DFT results

Formula & Case & Functional & Remark & Result \\
\hline
bare Ta(110) slab & C atom (in C8H13Pt; bonded to H and 2 C, and to 2 Ta of the surface) of reacted Pt(MeCp)Me3 (split into C8H13Pt (on Ta) and CH3 (on Ta)), coverage 0.81 per nm² & r2SCAN ΔSCF on r2SCAN+rVV10 geometries & not checked against measurements; other products may be lower & core-level C 1s binding-energy shift (relative to C bonded to H, 2 C and Pt in gaseous Pt(MeCp)Me3, C-C 1.43 Å, C-Pt 2.33 Å, after adding the adsorbate-free surface's work function) -1.09 eV; initial-state part of the C 1s shift (relative to C bonded to H, 2 C and Pt in gaseous Pt(MeCp)Me3, C-C 1.43 Å, C-Pt 2.33 Å, after adding the adsorbate-free surface's work function) 1.35 eV; final-state (screening) part of the C 1s shift (relative to C bonded to H, 2 C and Pt in gaseous Pt(MeCp)Me3, C-C 1.43 Å, C-Pt 2.33 Å, after adding the adsorbate-free surface's work function) -2.44 eV \\
reaction Al(N(CH3)2)2(acac)* → Al(N(CH3)2)2* + acac* on Al/Cu-terminated θ-CuAl2(101) & acac: acetylacetonate & r2SCAN+rVV10//rev-vdW-DF2 & the same calculation in rev-vdW-DF2 missed its lab check; the surface itself rearranges & forward activation barrier from the adsorbed reactant 0.96 eV; TS energy vs. gas-phase reactant -1.61 eV \\